Relaxed structures from a DFT study of a Si vacancy near the interface of pseudomorphic Si0.5Ge0.5 on Si(001)

They can include metastable forms and reference structures, such as a clean host or a free molecule. Learned potentials proposed many of the starting structures, and made any amorphous part.

A periodic cell (Ge60Si179, charge -3, net moment 1 μB), relaxed in r2SCAN:
239
Lattice="12.174 0 0 0 12.174 0 0 0 33.1968" pbc="T T T"
Ge 7.913 0.585 0.711
Si 11.592 1.808 0.693
Si 3.047 3.011 0.749
Si 6.675 4.254 0.691
Ge 10.345 5.459 0.686
Ge 1.835 6.661 0.734
Si 5.467 7.955 0.706
Ge 9.118 9.152 0.719
Ge 0.629 10.302 0.718
Si 4.272 11.562 0.744
Ge 0.028 0.01 2.135
Si 3.656 1.194 2.134
Ge 7.251 2.438 2.133
Ge 10.995 3.613 2.124
Si 2.416 4.803 2.132
Ge 6.075 6.097 2.075
Si 1.23 8.486 2.146
Si 4.898 9.75 2.119
Ge 9.785 7.304 2.151
Si 8.485 10.948 2.15
Si 1.87 0.593 3.539
Si 5.449 1.768 3.546
Si 0.629 4.239 3.542
Ge 4.232 5.455 3.525
Si 11.639 7.86 3.539
Ge 3.062 9.13 3.532
Si 6.69 10.341 3.538
Ge 10.324 11.537 3.535
Ge 9.128 3.019 3.552
Ge 7.901 6.71 3.553
Si 0.028 6.044 4.911
Si 3.652 7.285 4.927
Si 7.294 8.54 4.929
Ge 11.001 9.677 4.933
Si 2.474 10.98 4.934
Si 6.084 12.145 4.932
Ge 9.724 1.184 5.025
Ge 1.229 2.406 4.965
Ge 4.865 3.595 4.97
Ge 8.498 4.851 4.993
Ge 1.851 6.632 6.339
Ge 5.479 7.875 6.32
Si 4.273 11.562 6.316
Si 7.852 0.577 6.37
Si 11.583 1.79 6.399
Si 3.041 3.027 6.394
Si 6.689 4.19 6.386
Ge 10.399 5.455 6.372
Ge 9.137 9.06 6.358
Ge 0.657 10.381 6.365
Si 10.997 3.6 7.746
Ge 4.857 9.738 7.746
Si 0.014 0.004 7.803
Ge 3.663 1.185 7.775
Si 7.264 2.38 7.752
Si 2.472 4.822 7.778
Ge 6.086 6.021 7.786
Si 9.744 7.251 7.798
Ge 1.219 8.486 7.779
Ge 8.549 10.941 7.773
Ge 9.138 2.988 9.101
Si 7.934 6.668 9.146
Si 1.822 0.578 9.185
Si 5.486 1.832 9.187
Ge 0.632 4.208 9.181
Si 4.254 5.402 9.191
Ge 11.56 7.849 9.239
Ge 3.052 9.086 9.238
Ge 6.701 10.302 9.213
Si 10.396 11.512 9.169
Ge 8.519 4.846 10.531
Ge 6.106 0.015 10.609
Ge 9.742 1.15 10.571
Si 1.272 2.381 10.583
Si 4.841 3.605 10.586
Si 0.099 6.023 10.64
Ge 7.295 8.414 10.645
Si 10.935 9.717 10.585
Si 2.414 10.954 10.562
Ge 3.681 7.195 10.664
Si 7.934 0.606 12.026
Ge 11.609 1.78 11.986
Si 3.029 3.021 11.988
Ge 6.676 4.246 11.989
Ge 10.379 5.47 11.954
Si 9.131 9.16 11.976
Ge 0.615 10.303 11.977
Ge 4.22 11.536 11.992
Si 1.907 6.477 12.1
Si 5.51 7.718 12.107
Si 3.672 1.23 13.352
Si 7.298 2.415 13.371
Ge 10.945 3.635 13.421
Ge 9.712 7.328 13.376
Ge 1.277 8.396 13.365
Ge 4.906 9.641 13.367
Si 8.555 10.968 13.363
Si 0.004 12.119 13.399
Si 2.644 4.728 13.582
Ge 5.913 5.873 13.668
Ge 1.862 0.556 14.747
Si 0.66 4.226 14.72
Ge 5.371 2.135 14.777
Si 9.061 3.085 14.769
Si 7.891 6.682 14.754
Ge 11.57 7.918 14.809
Ge 3.153 8.839 14.843
Ge 6.703 10.457 14.78
Si 10.354 11.556 14.756
Si 4.556 4.518 15.66
Si 6.023 0.175 16.129
Ge 9.707 1.239 16.14
Ge 1.226 2.441 16.187
Si 8.495 4.91 16.164
Ge 0.045 6.027 16.185
Ge 7.295 8.525 16.175
Si 10.949 9.776 16.176
Ge 2.488 10.832 16.173
Si 3.783 6.913 16.256
Si 6.508 4.402 17.339
Si 3.143 3.262 17.363
Si 7.842 0.666 17.525
Si 10.324 5.47 17.534
Si 9.139 9.168 17.548
Si 0.59 10.359 17.55
Si 4.283 11.632 17.531
Si 11.543 1.843 17.552
Si 1.864 6.705 17.591
Si 5.444 7.924 17.577
Si 3.659 1.366 18.777
Si 7.21 2.567 18.773
Si 12.167 0.027 18.897
Si 10.93 3.667 18.911
Si 2.415 4.87 18.925
Si 6.111 6.116 18.91
Si 9.745 7.321 18.892
Si 1.209 8.542 18.906
Si 4.868 9.793 18.89
Si 8.495 11.006 18.883
Si 1.85 0.691 20.191
Si 5.463 1.885 20.206
Si 9.055 3.086 20.204
Si 10.329 11.6 20.249
Si 0.586 4.276 20.274
Si 4.261 5.508 20.254
Si 7.922 6.726 20.27
Si 11.561 7.93 20.265
Si 3.04 9.178 20.25
Si 6.691 10.377 20.261
Si 6.074 0.053 21.586
Si 9.698 1.262 21.587
Si 1.204 2.454 21.618
Si 4.862 3.683 21.613
Si 8.517 4.893 21.621
Si 12.165 6.107 21.631
Si 3.65 7.339 21.609
Si 7.305 8.552 21.624
Si 10.94 9.769 21.611
Si 2.435 11.024 21.581
Si 7.895 0.637 22.969
Si 11.538 1.85 22.961
Si 3.036 3.068 22.974
Si 6.688 4.284 22.98
Si 10.34 5.495 22.989
Si 1.825 6.725 22.976
Si 5.473 7.94 22.978
Si 9.126 9.158 22.989
Si 0.606 10.393 22.952
Si 4.257 11.605 22.96
Si 12.153 0.026 24.331
Si 3.645 1.243 24.338
Si 7.299 2.457 24.343
Si 10.953 3.669 24.346
Si 2.431 4.894 24.339
Si 6.08 6.11 24.343
Si 9.732 7.324 24.347
Si 1.211 8.559 24.325
Si 4.863 9.772 24.329
Si 8.509 10.985 24.34
Si 1.814 0.631 25.694
Si 5.473 1.842 25.704
Si 9.127 3.056 25.709
Si 0.607 4.28 25.706
Si 4.257 5.494 25.706
Si 7.908 6.71 25.71
Si 11.564 7.937 25.7
Si 3.038 9.155 25.694
Si 6.686 10.366 25.703
Si 10.338 11.584 25.706
Si 6.08 0.014 27.068
Si 9.736 1.231 27.076
Si 1.216 2.453 27.068
Si 4.868 3.665 27.07
Si 8.518 4.88 27.073
Si 12.171 6.107 27.067
Si 3.644 7.323 27.06
Si 7.296 8.536 27.069
Si 10.948 9.755 27.07
Si 2.426 10.977 27.059
Si 7.906 0.614 28.434
Si 11.568 1.836 28.435
Si 3.044 3.053 28.434
Si 6.695 4.263 28.438
Si 10.347 5.487 28.433
Si 1.825 6.71 28.433
Si 5.47 7.916 28.427
Si 9.123 9.139 28.436
Si 0.608 10.362 28.428
Si 4.253 11.575 28.428
Si 0.01 0.01 29.8
Si 3.649 1.223 29.799
Si 7.298 2.432 29.806
Si 10.959 3.658 29.801
Si 2.438 4.881 29.798
Si 6.077 6.087 29.797
Si 9.728 7.307 29.798
Si 1.216 8.538 29.796
Si 4.863 9.741 29.786
Si 8.517 10.965 29.802
Si 1.837 0.605 31.177
Si 5.467 1.825 31.173
Si 9.132 3.035 31.162
Si 0.62 4.254 31.163
Si 4.261 5.478 31.176
Si 7.899 6.694 31.164
Si 11.561 7.917 31.151
Si 3.048 9.133 31.163
Si 6.683 10.347 31.156
Si 10.356 11.572 31.155
Si 9.768 1.217 32.529
Si 1.237 2.432 32.543
Si 4.847 3.642 32.548
Si 8.485 4.85 32.514
Si 0.006 6.087 32.498
Si 3.669 7.315 32.532
Si 7.278 8.519 32.521
Si 10.957 9.742 32.507
Si 2.474 10.955 32.54
Si 6.058 12.159 32.525

A periodic cell (Ge60Si179, charge -2), relaxed in r2SCAN:
239
Lattice="12.174 0 0 0 12.174 0 0 0 33.1968" pbc="T T T"
Ge 7.906 0.597 0.707
Si 11.588 1.82 0.691
Si 3.043 3.024 0.746
Si 6.671 4.267 0.688
Ge 10.342 5.472 0.681
Ge 1.831 6.672 0.732
Si 5.461 7.965 0.704
Ge 9.113 9.162 0.717
Ge 0.624 10.313 0.716
Si 4.264 11.574 0.741
Ge 0.02 0.022 2.129
Si 3.649 1.209 2.129
Ge 7.247 2.454 2.126
Ge 10.994 3.63 2.116
Si 2.413 4.818 2.129
Ge 6.069 6.11 2.071
Ge 9.779 7.315 2.145
Si 1.225 8.499 2.141
Si 4.887 9.764 2.113
Si 8.476 10.963 2.142
Si 1.857 0.616 3.533
Si 5.441 1.793 3.537
Ge 9.123 3.045 3.538
Si 0.624 4.26 3.538
Ge 4.225 5.478 3.522
Ge 7.892 6.731 3.546
Si 11.629 7.879 3.531
Ge 3.051 9.152 3.529
Si 6.676 10.366 3.526
Ge 10.312 11.557 3.525
Si 6.075 0 4.921
Si 0.022 6.068 4.905
Si 3.642 7.31 4.924
Si 7.277 8.567 4.914
Ge 10.985 9.698 4.92
Si 2.459 11.008 4.927
Ge 9.717 1.214 5.006
Ge 1.215 2.429 4.963
Ge 4.857 3.619 4.965
Ge 8.489 4.874 4.983
Si 7.844 0.622 6.348
Ge 1.838 6.667 6.336
Ge 5.468 7.907 6.314
Ge 9.113 9.095 6.338
Si 4.26 11.599 6.302
Si 11.563 1.818 6.394
Si 3.029 3.057 6.386
Si 6.68 4.221 6.377
Ge 10.389 5.48 6.358
Ge 0.634 10.414 6.351
Si 7.253 2.415 7.745
Si 10.969 3.629 7.744
Ge 4.846 9.781 7.729
Ge 8.546 10.994 7.743
Si 12.167 0.034 7.797
Ge 3.651 1.219 7.77
Si 2.455 4.852 7.768
Ge 6.075 6.053 7.776
Si 9.721 7.284 7.766
Ge 1.203 8.531 7.767
Ge 9.107 3.035 9.116
Si 7.928 6.698 9.131
Si 1.803 0.612 9.169
Si 5.472 1.879 9.182
Ge 0.609 4.237 9.163
Si 4.237 5.445 9.176
Ge 11.522 7.897 9.2
Ge 3.04 9.141 9.218
Ge 6.7 10.373 9.172
Si 10.373 11.554 9.171
Ge 6.091 0.063 10.6
Ge 9.715 1.192 10.581
Si 1.25 2.409 10.566
Si 4.816 3.65 10.579
Ge 8.467 4.889 10.563
Si 0.048 6.072 10.581
Ge 3.668 7.255 10.627
Ge 7.314 8.496 10.571
Si 10.925 9.753 10.578
Si 2.407 11.005 10.56
Ge 10.366 5.494 11.948
Si 7.897 0.663 12.041
Ge 11.597 1.806 11.982
Si 2.987 3.093 11.966
Ge 6.588 4.356 12.035
Si 1.85 6.521 12.005
Si 5.542 7.825 11.999
Si 9.123 9.191 11.97
Ge 0.612 10.329 11.966
Ge 4.21 11.609 12.001
Ge 1.274 8.405 13.334
Ge 4.895 9.684 13.332
Si 3.627 1.31 13.351
Si 7.27 2.506 13.384
Ge 10.954 3.659 13.424
Ge 9.69 7.343 13.378
Si 8.54 11.003 13.36
Si 12.169 12.137 13.388
Si 2.651 4.862 13.477
Ge 5.742 6.08 13.636
Ge 1.862 0.534 14.748
Si 0.716 4.249 14.667
Si 7.828 6.697 14.712
Ge 5.363 2.127 14.798
Si 9.064 3.1 14.771
Ge 11.576 7.915 14.79
Ge 3.187 8.76 14.802
Ge 6.691 10.461 14.772
Si 10.354 11.559 14.752
Ge 9.711 1.241 16.137
Si 8.482 4.929 16.139
Si 3.917 6.717 16.113
Ge 2.509 10.777 16.148
Si 6.024 0.165 16.155
Ge 1.233 2.442 16.162
Si 4.66 4.16 16.163
Ge 0.062 6.01 16.16
Ge 7.315 8.529 16.169
Si 10.963 9.768 16.165
Si 7.866 0.633 17.535
Si 11.559 1.829 17.543
Si 6.637 4.333 17.502
Si 10.332 5.457 17.514
Si 1.951 6.625 17.508
Si 5.468 7.839 17.533
Si 9.161 9.15 17.543
Si 0.615 10.32 17.537
Si 4.289 11.564 17.535
Si 3.072 3.094 17.554
Si 3.659 1.226 18.879
Si 7.269 2.481 18.863
Si 10.937 3.65 18.904
Si 9.765 7.299 18.885
Si 1.262 8.472 18.853
Si 4.879 9.709 18.867
Si 8.512 10.971 18.887
Si 0.009 12.167 18.885
Si 2.412 4.848 18.963
Si 6.135 6.102 18.956
Si 1.83 0.618 20.247
Si 9.104 3.048 20.25
Si 11.601 7.892 20.236
Si 3.051 9.131 20.242
Si 6.698 10.326 20.247
Si 10.348 11.57 20.246
Si 5.477 1.83 20.251
Si 0.579 4.253 20.292
Si 4.273 5.475 20.276
Si 7.958 6.705 20.291
Si 9.732 1.219 21.612
Si 1.209 2.425 21.631
Si 4.873 3.648 21.633
Si 8.536 4.867 21.639
Si 12.17 6.086 21.641
Si 3.659 7.309 21.622
Si 7.323 8.527 21.636
Si 10.969 9.731 21.595
Si 2.438 10.958 21.606
Si 6.089 12.166 21.602
Si 7.912 0.599 22.976
Si 11.555 1.821 22.988
Si 3.041 3.041 22.986
Si 6.702 4.258 22.991
Si 10.352 5.476 23.006
Si 1.832 6.699 22.986
Si 5.486 7.914 22.985
Si 9.151 9.134 22.985
Si 0.61 10.349 22.97
Si 4.263 11.565 22.972
Si 3.654 1.214 24.343
Si 7.31 2.427 24.346
Si 2.437 4.87 24.349
Si 1.216 8.526 24.343
Si 4.873 9.741 24.342
Si 8.53 10.956 24.347
Si 12.17 12.168 24.345
Si 10.963 3.648 24.359
Si 6.09 6.086 24.351
Si 9.74 7.306 24.357
Si 1.825 0.609 25.705
Si 5.481 1.822 25.706
Si 9.133 3.037 25.715
Si 0.614 4.263 25.716
Si 4.263 5.476 25.711
Si 7.914 6.695 25.716
Si 11.568 7.916 25.715
Si 3.045 9.133 25.703
Si 6.699 10.345 25.706
Si 10.349 11.565 25.717
Si 9.743 1.216 27.082
Si 1.223 2.436 27.074
Si 4.874 3.648 27.072
Si 8.523 4.864 27.076
Si 0.001 6.09 27.079
Si 3.649 7.305 27.067
Si 7.302 8.521 27.076
Si 10.955 9.74 27.081
Si 2.436 10.959 27.067
Si 6.089 12.171 27.069
Si 7.91 0.606 28.438
Si 11.573 1.828 28.44
Si 3.049 3.044 28.437
Si 6.697 4.254 28.44
Si 10.348 5.476 28.44
Si 1.828 6.701 28.44
Si 5.473 7.908 28.431
Si 9.125 9.131 28.442
Si 0.613 10.353 28.434
Si 4.261 11.565 28.431
Si 0.013 0.004 29.803
Si 3.653 1.216 29.799
Si 7.3 2.426 29.807
Si 10.962 3.651 29.805
Si 2.441 4.873 29.8
Si 6.08 6.081 29.798
Si 9.73 7.301 29.802
Si 1.219 8.532 29.8
Si 4.867 9.734 29.788
Si 8.518 10.96 29.806
Si 1.838 0.606 31.175
Si 5.466 1.827 31.172
Si 9.131 3.036 31.162
Si 0.621 4.256 31.163
Si 4.26 5.479 31.176
Si 7.897 6.695 31.164
Si 11.56 7.919 31.151
Si 3.048 9.134 31.163
Si 6.683 10.348 31.158
Si 10.356 11.573 31.155
Si 9.766 1.221 32.529
Si 1.236 2.435 32.541
Si 4.846 3.647 32.546
Si 8.485 4.853 32.513
Si 0.006 6.092 32.496
Si 3.667 7.318 32.53
Si 7.276 8.522 32.522
Si 10.954 9.745 32.508
Si 2.47 10.958 32.538
Si 6.055 12.164 32.524

A periodic cell (Ge60Si179), relaxed in r2SCAN:
239
Lattice="12.174 0 0 0 12.174 0 0 0 33.1968" pbc="T T T"
Ge 7.904 0.597 0.699
Si 11.585 1.819 0.684
Si 3.041 3.023 0.741
Si 6.67 4.267 0.683
Ge 10.34 5.471 0.678
Ge 1.828 6.669 0.727
Si 5.459 7.964 0.699
Ge 9.112 9.161 0.71
Ge 0.623 10.31 0.709
Si 4.263 11.572 0.736
Ge 0.021 0.021 2.115
Si 3.649 1.208 2.121
Ge 7.248 2.454 2.116
Ge 10.992 3.628 2.108
Si 2.41 4.816 2.123
Ge 6.069 6.11 2.064
Ge 9.78 7.317 2.137
Si 1.221 8.496 2.132
Si 4.886 9.762 2.105
Si 8.474 10.961 2.13
Si 1.857 0.615 3.518
Si 5.444 1.793 3.523
Ge 9.124 3.041 3.528
Si 0.621 4.257 3.528
Ge 4.225 5.476 3.51
Ge 7.894 6.731 3.534
Si 11.628 7.88 3.525
Ge 3.049 9.148 3.515
Si 6.677 10.363 3.514
Ge 10.313 11.557 3.505
Si 6.081 -0.001 4.902
Ge 1.216 2.425 4.948
Ge 4.858 3.617 4.949
Si 0.019 6.066 4.893
Si 3.642 7.308 4.908
Si 7.282 8.566 4.902
Ge 10.982 9.706 4.904
Si 2.456 11.003 4.906
Ge 9.723 1.206 4.99
Ge 8.491 4.872 4.966
Si 7.856 0.606 6.329
Ge 10.388 5.477 6.347
Ge 1.836 6.667 6.316
Ge 5.471 7.905 6.292
Ge 9.117 9.097 6.326
Ge 0.627 10.428 6.331
Si 4.261 11.598 6.267
Si 11.568 1.81 6.379
Si 3.03 3.054 6.366
Si 6.685 4.213 6.356
Ge 3.648 1.205 7.736
Si 7.268 2.401 7.712
Si 10.976 3.623 7.721
Si 2.456 4.852 7.743
Ge 6.082 6.049 7.748
Ge 1.19 8.54 7.729
Ge 4.854 9.789 7.691
Ge 8.551 10.985 7.742
Si 12.171 0.039 7.799
Si 9.725 7.284 7.751
Si 5.487 1.83 9.122
Ge 9.122 3.009 9.087
Ge 0.614 4.24 9.145
Si 4.242 5.443 9.141
Si 7.927 6.693 9.113
Si 1.817 0.623 9.165
Ge 11.524 7.911 9.182
Ge 3.023 9.192 9.151
Ge 6.692 10.363 9.158
Si 10.377 11.549 9.175
Si 4.852 3.609 10.484
Ge 8.516 4.877 10.513
Si 0.026 6.073 10.55
Ge 3.643 7.303 10.52
Ge 6.104 0.051 10.592
Ge 9.733 1.195 10.583
Si 1.265 2.431 10.56
Ge 7.306 8.479 10.559
Si 10.915 9.741 10.584
Si 2.403 11.012 10.555
Si 3.077 3.06 11.923
Ge 6.639 4.248 11.931
Si 1.843 6.617 11.926
Si 5.46 7.857 11.942
Si 7.915 0.645 12.037
Ge 11.629 1.812 11.983
Ge 10.37 5.494 11.952
Si 9.096 9.176 11.973
Ge 0.602 10.339 11.965
Ge 4.216 11.603 11.99
Si 2.769 4.95 13.29
Ge 1.211 8.415 13.347
Ge 4.856 9.677 13.348
Si 3.675 1.305 13.363
Si 7.342 2.494 13.385
Ge 11.091 3.7 13.417
Ge 5.647 5.954 13.382
Ge 9.56 7.294 13.371
Si 8.535 10.99 13.365
Si 0.005 12.144 13.395
Ge 1.883 0.544 14.746
Si 0.887 4.319 14.72
Ge 5.42 2.125 14.817
Si 9.16 3.117 14.767
Si 7.658 6.622 14.752
Ge 11.485 7.889 14.791
Ge 3.134 8.772 14.832
Ge 6.675 10.452 14.771
Si 10.355 11.558 14.753
Ge 9.733 1.242 16.141
Si 6.036 0.152 16.173
Ge 1.285 2.45 16.174
Si 4.731 4.126 16.245
Si 8.476 4.9 16.15
Ge 0.063 6.035 16.179
Ge 7.258 8.515 16.175
Si 10.939 9.762 16.167
Ge 2.499 10.797 16.174
Si 3.823 6.8 16.256
Si 7.882 0.631 17.542
Si 11.579 1.845 17.543
Si 10.328 5.46 17.521
Si 9.137 9.13 17.54
Si 0.596 10.323 17.544
Si 3.09 3.1 17.597
Si 6.678 4.314 17.568
Si 1.889 6.651 17.601
Si 5.454 7.859 17.598
Si 4.291 11.571 17.556
Si 0.011 0.004 18.889
Si 3.671 1.226 18.913
Si 7.282 2.452 18.905
Si 10.936 3.651 18.91
Si 9.763 7.301 18.895
Si 1.241 8.513 18.909
Si 4.869 9.732 18.914
Si 8.508 10.962 18.889
Si 2.409 4.85 19.002
Si 6.137 6.101 18.989
Si 10.346 11.57 20.247
Si 1.827 0.62 20.262
Si 5.482 1.825 20.287
Si 9.114 3.045 20.272
Si 0.569 4.252 20.314
Si 4.274 5.478 20.307
Si 7.964 6.709 20.312
Si 11.584 7.901 20.267
Si 3.046 9.145 20.282
Si 6.704 10.335 20.271
Si 9.733 1.212 21.626
Si 1.204 2.424 21.648
Si 3.658 7.314 21.646
Si 10.961 9.742 21.614
Si 2.434 10.971 21.635
Si 6.092 12.165 21.634
Si 4.873 3.648 21.657
Si 8.538 4.866 21.655
Si 12.165 6.09 21.658
Si 7.324 8.531 21.653
Si 7.916 0.602 22.997
Si 11.553 1.817 23.003
Si 3.036 3.041 23.002
Si 6.703 4.26 23.008
Si 10.351 5.478 23.023
Si 1.829 6.7 23.003
Si 5.487 7.918 23.002
Si 9.148 9.14 23.004
Si 0.604 10.354 22.989
Si 4.263 11.569 22.996
Si 3.651 1.218 24.36
Si 7.311 2.43 24.361
Si 10.96 3.646 24.37
Si 2.434 4.87 24.361
Si 6.089 6.089 24.364
Si 9.739 7.309 24.37
Si 1.213 8.528 24.356
Si 4.871 9.742 24.359
Si 8.528 10.959 24.366
Si 12.166 12.17 24.364
Si 1.823 0.61 25.718
Si 5.479 1.825 25.718
Si 9.132 3.039 25.727
Si 0.611 4.262 25.726
Si 4.261 5.477 25.72
Si 7.913 6.698 25.727
Si 11.566 7.918 25.726
Si 3.042 9.134 25.715
Si 6.696 10.348 25.72
Si 10.346 11.566 25.733
Si 6.085 0 27.08
Si 9.74 1.218 27.093
Si 1.22 2.437 27.084
Si 4.872 3.65 27.081
Si 8.521 4.867 27.085
Si 12.172 6.09 27.086
Si 3.646 7.305 27.075
Si 7.3 8.522 27.085
Si 10.953 9.74 27.091
Si 2.433 10.959 27.077
Si 7.906 0.608 28.445
Si 11.57 1.828 28.447
Si 3.046 3.045 28.443
Si 6.695 4.256 28.446
Si 10.346 5.477 28.446
Si 1.825 6.7 28.445
Si 5.47 7.908 28.437
Si 9.123 9.131 28.449
Si 0.611 10.353 28.441
Si 4.258 11.566 28.438
Si 0.01 0.004 29.806
Si 3.649 1.217 29.802
Si 7.296 2.428 29.811
Si 10.959 3.652 29.808
Si 2.438 4.873 29.803
Si 6.076 6.082 29.801
Si 9.727 7.301 29.805
Si 1.216 8.53 29.803
Si 4.864 9.734 29.791
Si 8.515 10.96 29.809
Si 1.835 0.606 31.177
Si 5.463 1.827 31.173
Si 9.128 3.037 31.163
Si 0.619 4.255 31.163
Si 4.258 5.479 31.176
Si 7.895 6.695 31.164
Si 11.558 7.917 31.152
Si 3.046 9.133 31.163
Si 6.68 10.347 31.158
Si 10.353 11.572 31.155
Si 9.763 1.221 32.525
Si 1.234 2.435 32.539
Si 4.844 3.647 32.545
Si 8.482 4.854 32.511
Si 0.003 6.09 32.494
Si 3.664 7.317 32.529
Si 7.274 8.522 32.519
Si 10.952 9.745 32.504
Si 2.469 10.957 32.535
Si 6.052 12.164 32.521
